BaTe2 (I4/mcm), (100) surface by DFT (r2SCAN) -> surface energy γ 0.42 J/m2
ordered Ta$_{0.5}$Nb$_{0.5}$ (No. 65) by the bands' velocities (r2SCAN, with PBEsol's spin-orbit correction) -> unscreened free-carrier plasma energy (r2SCAN meta-GGA, any SOC correction included) 8.45 eV
smithsonite (ZnCO$_3$) by hybrid DFT (HSE06) -> computed E$_g$ (direct) 6.72 eV
CaBi$_2$ (No. 63) by r2SCAN+rVV10 -> mass per unit volume 8.30 g/cm³, energy relative to the most stable decomposition products -15 meV per atom, cohesive energy per atom 3.08 eV/atom, electronic density of states at the Fermi level N(E$_F$) 0.29 per eV per atom
Mn(BF$_4$)F (No. 15) by HSE06 with independent particles -> constringence from HSE06 hybrid-functional bands 105.8, electronic contribution to the relative permittivity from HSE06 bands at the independent-particle level 1.87
SbSiTe3 (R-3) by r2SCAN+D4 with independent particles and HSE06's gap, where absorption reaches 1 per μm (remark: by direct transitions alone, 0.28 eV above the indirect gap) -> photon energy at which the absorption coefficient reaches 1 μm⁻¹ 1.24 eV
Cu2CdSiSeS3 (Pmn21), (010) surface by DFT (r2SCAN) -> surface energy γ 0.23 J/m2
Sc$_4$Zn$_3$Ga (No. 229) by DFT (r2SCAN) -> width of the hyperbolic energy window 0.00 eV, C*$_{ab}$ 4, L* 77, a* value 2, b* 3, minimum ħω_p over polarizations 4.20 eV
YAgIn2 (I4/mmm) by r2SCAN, from the Fermi surface -> average plasma frequency 4.72 eV
Na3Cu2FeO6 (C2/m), temperature: 300, grain: 50 by hybrid DFT (HSE06) -> four-phonon scattering fraction for heat-carrying phonons at room temperature (BTE, HSE06) 15.7 %, phonon mean free path at 50% cumulative lattice thermal conductivity at room temperature (BTE, HSE06) 11.3 nm, proportion of κ$_{lat}$ remaining with grain-boundary scattering in 50 nm grains at room temperature (HSE06 hybrid functional) 74.1 %
Ca$_5$Cu$_2$ (No. 15) by linear response in r2SCAN -> λ 0.27
CsGdSiS$_4$(001) surface (No. 19) by DFT (r2SCAN) -> surface energy γ 0.16 J/m2
Mg$_2$CdSe$_3$ (No. 9) by hybrid DFT (HSE06) -> E$_{form}$ -1.19 eV/atom
Zr$_2$S$_3$ (No. 12) by DFT (r2SCAN) -> modulus of rigidity 50 GPa, modulus of elasticity in tension 125 GPa
ZrPt (No. 221) by DFT (r2SCAN) -> E$_{form}$ -0.97 eV/atom; vs experimental value: ZrPt (Cmcm): formation enthalpy = -190 kJ/mol
Th$_3$IrTe$_2$ (No. 12) by r2SCAN+rVV10 -> E$_{form}$ -1.29 eV/atom
Bi$_3$WO$_7$ (No. 5) by r2SCAN+U -> mass per unit volume 9.38 g/cm³, energy relative to the most stable decomposition products 80 meV per atom
LaY3S6 (P21/m) by strained cells' stresses (r2SCAN+rVV10) -> longitudinal modulus C$_L$ as entered in AMSET 126 GPa
ZnSbO2Cl (P21/m) by r2SCAN+rVV10 -> mass per unit volume 5.24 g/cm³, energy relative to the most stable decomposition products 14 meV per atom, cohesive energy per atom 3.79 eV/atom
HgTh2N2 (I4/mmm) by DFT (r2SCAN) -> E$_{form}$ -1.51 eV/atom
NdBO3 (P-1) by hybrid DFT (HSE06) -> phonon thermal conductivity in the direction of highest conductivity at room temperature from HSE06 Boltzmann transport calculations 4.18 W/mK
WCo$_3$(11$\bar{2}$2) surface (No. 187) by DFT (r2SCAN) -> surface energy γ 2.20 J/m2
ordered Mg$_{0.8}$Zn$_{0.2}$O (No. 12) by hybrid DFT (HSE06) -> computed band gap 5.40 eV
Cs3LaSb2O6 (P-3m1) by r2SCAN+rVV10 -> K$_0$ 39 GPa
AgMg2GaTe4 (I-42m) by hybrid DFT (HSE06) -> E$_{form}$ -0.71 eV/atom
ordered Cd$_{0.2}$Zn$_{0.8}$O (No. 36) by DFT (r2SCAN) -> E$_{form}$ -1.54 eV/atom
Pr$_4$Ni$_3$C$_5$ (No. 12) by DFT (r2SCAN) (remark: 4f moments left out) -> total magnetic moment per atom 0.00 μB per atom
YPd$_5$Al$_2$ (No. 139) by r2SCAN, from the Fermi surface -> average plasma frequency 4.09 eV
Ba2SmSbO6 (Fm-3m), (311) surface by DFT (r2SCAN) (remark: may be polar) -> surface energy γ 1.46 J/m2
NaLaSe$_4$ (No. 125), temperature: 600, carriers: electrons, doping: 19 by phonons at Γ and the response to a field (r2SCAN+rVV10) -> static dielectric constant used in AMSET 11.6, effective polar optical phonon energy 23 meV
Nb$_2$GaC MAX phase by DFT (r2SCAN) -> modulus of rigidity 111.9 GPa, modulus of elasticity in tension 280 GPa
KLi$_2$As (No. 59) by ensemble Monte Carlo (on r2SCAN's valleys corrected by HSE06) -> average electron velocity over the first 50 nm at 100 kV/cm 1.39 10⁷ cm/s, electron drift velocity at 100 kV/cm 1.22 10⁷ cm/s